Simulation summary

Within optB88-vdW, a neutral Mg-on-Al antisite (4-fold site) in Al3MgSr in I-4m2 (45-site supercell) is found to have a mean density of states in a window of roughly ±0.4 eV centred on EF of 0.323 states/eV per atom.

Pt2NiZn in I4/mmm was studied in DFT (r2SCAN), where its mean density of states in a window of roughly ±0.4 eV centred on EF equals 0.631 states/eV per atom, its spin polarization near the Fermi level equals -58.04 % and its highest spin moment of any atom equals 1.040 μ_B.

Within hybrid DFT (HSE06), a neutral vacant Cu site in AlBaCuZn in R3m (32-site supercell) is found to have a mean density of states in a window of roughly ±0.4 eV centred on EF of 0.453 states/eV per atom.

A neutral Pd-on-Mn antisite in Mg2MnPd3 in P-3m1 (36-site supercell) was studied in mBEEF (remark: not the ground state), where its mean density of states in a window of roughly ±0.4 eV centred on EF equals 0.384 states/eV per atom, its spin polarization near the Fermi level equals -12.48 %, its total spin magnetic moment of the cell equals 23.66 μ_B and its highest spin moment of any atom equals 4.233 μ_B.

Within DFT (r2SCAN), PSnTe2Y4 in P2/m is found to have a mean density of states in a window of roughly ±0.4 eV centred on EF of 0.292 states/eV per atom.

Al on the Co site in CoPb3Zr5 in P63/mcm (1/4 substitution) was studied in DFT-PBEsol, where its mean density of states in a window of roughly ±0.4 eV centred on EF equals 0.825 states/eV per atom.

Within DFT (r2SCAN), a neutral vacant Si site in NbSi2Ti2 in P4/mbm (30-site supercell) is found to have a mean density of states in a window of roughly ±0.4 eV centred on EF of 0.592 states/eV per atom.

Within SOGGA, a neutral vacant F site in Cl4FK2V in P4/mmm (32-site supercell) is found to have a mean density of states in a window of roughly ±0.4 eV centred on EF of 0.372 states/eV per atom, a spin polarization near the Fermi level of 100 %, a total spin magnetic moment of the cell of 8.999 μ_B and a highest spin moment of any atom of 2.107 μ_B.

Within DFT (r2SCAN), BaAg2IrF8 in P2/m (remark: doubtful) is found to have a mean density of states in a window of roughly ±0.4 eV centred on EF of 0.302 states/eV per atom.

Within DFT (r2SCAN), GeIrSr2 in Amm2 is found to have a mean density of states in a window of roughly ±0.4 eV centred on EF of 0.547 states/eV per atom.

Within hybrid DFT (HSE06), a neutral vacant Bi site in BiIn2NiPd in P3m1 (30-site supercell) is found to have a mean density of states in a window of roughly ±0.4 eV centred on EF of 0.380 states/eV per atom.

In on the Zn site in Au2LaZn2 in I4/mmm (1/10 substitution) was studied in hybrid DFT (HSE06), where its mean density of states in a window of roughly ±0.4 eV centred on EF equals 0.454 states/eV per atom.

Within EV93, T′-lanthanum cuprate is found to have a mean density of states in a window of roughly ±0.4 eV centred on EF of 0.176 states/eV per atom.

Within optPBE-vdW, Fe3Pd5 in Cmmm is found to have a mean density of states in a window of roughly ±0.4 eV centred on EF of 0.871 states/eV per atom, a spin polarization near the Fermi level of -60.10 % and a highest spin moment of any atom of 3.014 μ_B.

Within hybrid DFT (HSE06), a neutral vacant W site (site 2 of 3) in Rh5W3 in Amm2 (32-site supercell) is found to have a mean density of states in a window of roughly ±0.4 eV centred on EF of 0.519 states/eV per atom.

Within DFT (r2SCAN), Ag substituting for Au in La2Au in Pnma (1 in 8) is found to have a mean density of states in a window of roughly ±0.4 eV centred on EF of 0.911 states/eV per atom.

Within r2SCAN+SOC, Se on the S site (3-fold site) in Mo6S8Sr in R-3 (1/16 substitution) is found to have a mean density of states in a window of roughly ±0.4 eV centred on EF of 0.477 states/eV per atom.

TiCu3Al2 in P63/mmc was studied in DFT (r2SCAN), where its mean density of states in a window of roughly ±0.4 eV centred on EF equals 0.445 states/eV per atom.

Within DFT (r2SCAN), a neutral La vacancy in LaIr3Pt2 in P6/mmm (36-atom cell) is found to have a mean density of states in a window of roughly ±0.4 eV centred on EF of 0.848 states/eV per atom.

Within DFT (r2SCAN), a neutral vacant Cu site in CuTa3 in Pm-3n (32-site supercell) is found to have a mean density of states in a window of roughly ±0.4 eV centred on EF of 1.093 states/eV per atom.

Within DFT-PBEsol, a neutral Ga-on-Mo antisite in GaMo6Pt in Pm-3 (32-site supercell) is found to have a mean density of states in a window of roughly ±0.4 eV centred on EF of 0.699 states/eV per atom.

Within DFT (r2SCAN), AlHf3N in Cmcm is found to have a mean density of states in a window of roughly ±0.4 eV centred on EF of 0.462 states/eV per atom.

Within DFT-PBEsol, Ga2LaNi2Sc in P-3m1 is found to have a mean density of states in a window of roughly ±0.4 eV centred on EF of 0.779 states/eV per atom.

Within DFT (r2SCAN), CoLa6Pt5Sc3 in Pm (mid pair) is found to have a mean density of states in a window of roughly ±0.4 eV centred on EF of 0.930 states/eV per atom and a pair binding energy (negative = bound) of -0.055 eV.

Ni substituting for Ta (site 1 of 2) in 4Hb-TaS2 in P63/mmc (8.33% Ni) was studied in rVV10, where its mean density of states in a window of roughly ±0.4 eV centred on EF equals 0.512 states/eV per atom, its spin polarization near the Fermi level equals 7.98 % and its highest spin moment of any atom equals 1.006 μ_B.

Ga on the Al site (site 1 of 3) in Al9CaSr4 in R-3m (11.1% Ga-doped) was studied in r2SCAN+SOC, where its mean density of states in a window of roughly ±0.4 eV centred on EF equals 0.426 states/eV per atom.

Within DFT (r2SCAN), InPtTh in P-62m is found to have a mean density of states in a window of roughly ±0.4 eV centred on EF of 0.459 states/eV per atom.

C3NNb2Ti2 in R-3m was studied in DFT-PBEsol, where its mean density of states in a window of roughly ±0.4 eV centred on EF equals 0.342 states/eV per atom.

Within DFT (LDA), Ta on the Nb site in D022 NbPd3 in I4/mmm (1/9 substitution) is found to have a mean density of states in a window of roughly ±0.4 eV centred on EF of 0.510 states/eV per atom.

CN3Zr6 in C2 was studied in DFT (LDA), where its mean density of states in a window of roughly ±0.4 eV centred on EF equals 0.410 states/eV per atom.

Rh7Ru5 in P2/m was studied in hybrid DFT (HSE06), where its mean density of states in a window of roughly ±0.4 eV centred on EF equals 0.737 states/eV per atom.

CuN9Ta8 in R3m (large pair separation) was studied in DFT-PBEsol, where its mean density of states in a window of roughly ±0.4 eV centred on EF equals 0.274 states/eV per atom and its pair binding energy (negative = bound) equals 0.013 eV.